First-principles data

Formula & Method & Second-order elastic constant C11 [GPa] & Second-order elastic constant C12 [GPa] & Second-order elastic constant C13 [GPa] & Second-order elastic constant C33 [GPa] & Second-order elastic constant C44 [GPa] & Second-order elastic constant C14 [GPa] \\
\hline
3c-Fe₇Se₈ & r2SCAN meta-GGA & 106 & 43.7 & 44.8 & 126 & 24.6 & 2.9 \\